HSE06 hybrid DFT gives Al substituting for Ga (9-fold site) in CaNiGa6 [P4/mmm] (1 in 24) a density of states within about 0.4 eV of the Fermi level of 0.232 states/eV per atom.

Stillinger-Weber (force field) predicts that ordered ZnS0.25Se0.25Te0.5 [P-4m2] has a volume of 24.9 Å³/atom.

WC predicts that the (001) surface of Al2MoO6 [P42/mnm] (4.3 Å film) has a calculated band gap of 1.70 eV.

PET-OMat-S (machine-learned potential) gives Ni2AgIn [P-3m1] a formation energy of 0.05 eV/atom.

SCAN+rVV10 predicts that Lu substituting for La in La2Au3GaAl4 [C222] (1 in 6) has a density of states within about 0.4 eV of the Fermi level of 0.409 states/eV per atom.

HSE06 hybrid DFT gives Ba2ZnAsSb [P21/m] (remark: doubtful: it includes the strain energy of another functional's geometry) a formation energy of -1.05 eV/atom.

r2SCAN+D3(BJ) predicts that a Sb_S center (next to 2 Sn and 1 Zr) in ordered Zr0.5Ti0.5SnS4 [P2/m] (1 of 16 replaced) has a density of states within about 0.4 eV of the Fermi level of 0.238 states/eV per atom.

r2SCAN+D3(BJ) gives a Se_S center (3-fold site) in Chevrel-phase Mo3S4 (1 of 16 replaced) a substitution energy of 0.35 eV.